First-principles data

Within SCAN, Pt2GaBi (Pmmn) (-3% biaxial strain in the (001) plane, other dimensions held) is found to have a density of states within about 0.2 eV of the Fermi energy of 0.341 states/eV per atom.
CdHgSTe (P4/mmm) (on the lattice of GeHgSTe) was studied in r2SCAN, where its density of states within about 0.2 eV of the Fermi energy equals 0.192 states/eV per atom.
LuNi2P2C (I4/mmm, #139) was studied in optB88-vdW, where its density of states within about 0.2 eV of the Fermi energy equals 0.514 states/eV per atom.
VWO5 (I4mm, #107) (at the lattice parameters of HfWO5) was studied in PBEsol, where its density of states within about 0.2 eV of the Fermi energy equals 0.367 states/eV per atom, its spin polarization P close to the Fermi level equals 75.23 % and its largest local magnetic moment (spin contribution) equals 0.845 Bohr magnetons.
Within LDA, GaBNP (P3m1, #156) (pressure: 6 GPa) is found to have a density of states within about 0.2 eV of the Fermi energy of 0.160 states/eV per atom and a mean Fermi velocity ⟨vF⟩ of 11.96 10⁵ m/s.
TiNbO4 (I-4m2, #119) was studied in PBEsol, where its density of states within about 0.2 eV of the Fermi energy equals 0.604 states/eV per atom, its spin polarization P close to the Fermi level equals 69.14 % and its largest local magnetic moment (spin contribution) equals 0.445 Bohr magnetons.
SrNi2As2 (I4/mmm, #139) (+3% (001) biaxial strain) was studied in RPBE, where its density of states within about 0.2 eV of the Fermi energy equals 0.619 states/eV per atom, its strain energy equals 10.31 meV per atom and its mean biaxial stress (tension positive) equals 2.975 GPa.
Within LDA, HfVSi2 (Pmn21, #31) is found to have a density of states within about 0.2 eV of the Fermi energy of 0.641 states/eV per atom.
Within PBEsol, cubic terbium dihydride (-2.25% (111) biaxial strain) (remark: not the ground state; doubtful: the cells may differ in a second way, such as a distortion that only some of them made, so their differences needn't come from the stated change) is found to have a density of states within about 0.2 eV of the Fermi energy of 2.628 states/eV per atom.
Within r2SCAN, Rh3Ag3Sb2 (P4mm) (on the lattice of Co3Ag3Sb2) is found to have a density of states within about 0.2 eV of the Fermi energy of 0.504 states/eV per atom.
Within PBE, a sheet of TiTe2 is found to have a density of states within about 0.2 eV of the Fermi energy of 0.478 states/eV per atom.
Within WC, Ag3In (P-6m2, #187) is found to have a density of states within about 0.2 eV of the Fermi energy of 0.267 states/eV per atom and a mean Fermi velocity ⟨vF⟩ of 11.32 10⁵ m/s.
Within PBE, Zr3Cu4Ge2 (P-62m, #189) is found to have a density of states within about 0.2 eV of the Fermi energy of 0.364 states/eV per atom.
ZnCuSi2 (Pmn21, #31) (at the lattice parameters of CoCuSi2) was studied in LDA, where its density of states within about 0.2 eV of the Fermi energy equals 0.327 states/eV per atom.
Within PBEsol, HfZr2Nb2C2N3 (Imm2) is found to have a density of states within about 0.2 eV of the Fermi energy of 0.317 states/eV per atom.
Within PBEsol, HfTi2NbN4 (Pmm2, #25) (pressure: 1.5 GPa) is found to have a density of states within about 0.2 eV of the Fermi energy of 0.380 states/eV per atom.
Within rSCAN, nitinol (P-6m2, #187) (pressure: 7.5 GPa) is found to have a density of states within about 0.2 eV of the Fermi energy of 1.188 states/eV per atom and a mean Fermi velocity ⟨vF⟩ of 2.491 10⁵ m/s.
Within PBE+SOC, a two-dimensional (2D) nanosheet of TaMoS4 (+1% in-plane uniaxial strain perpendicular to the shortest lattice vector) is found to have a density of states within about 0.2 eV of the Fermi energy of 0.446 states/eV per atom.
Within rSCAN, CdB4Ge (Pmmm) is found to have a density of states within about 0.2 eV of the Fermi energy of 0.230 states/eV per atom.
TiMoGe2Si2 (C2, #5) (+2.4% (100) biaxial strain) was studied in r²SCAN+rVV10, where its density of states within about 0.2 eV of the Fermi energy equals 0.393 states/eV per atom.
Within PBEsol, WMoGe2Si2 (Amm2, #38) (remark: doubtful) is found to have a density of states within about 0.2 eV of the Fermi energy of 0.154 states/eV per atom.
Within LDA, Ca3Ga (Fm-3m, #225) is found to have a density of states within about 0.2 eV of the Fermi energy of 0.726 states/eV per atom and a mean Fermi velocity ⟨vF⟩ of 3.587 10⁵ m/s.
CoNiSi4 (R-3m, #166) (+3% (0001) biaxial strain) was studied in vdW-DF-cx, where its density of states within about 0.2 eV of the Fermi energy equals 0.220 states/eV per atom, its strain energy equals 22.62 meV per atom and its mean biaxial stress (tension positive) equals 8.680 GPa.
Ti3CN2 (P-3m1, #164) was studied in LAK (remark: doubtful: the k-mesh, or the interpolation on it, may be too coarse), where its density of states within about 0.2 eV of the Fermi energy equals 0.376 states/eV per atom.